Computed values

formula; case; method; remark; incremental reaction energy per added molecule (2.56 → 3.41 nm⁻², negative if exothermic) [eV]; incremental reaction energy per added molecule (3.41 → 5.11 nm⁻², negative if exothermic) [eV]
pristine α-Al2O3(0001); ordered monolayer of the thiol C12H26S (R-SH → RS* + H*, R = dodecyl, H* on a surface anion); BEEF-vdW on rev-vdW-DF2 geometries; "not checked against measurements; a small difference, which magnifies errors"; -2.0; -1.3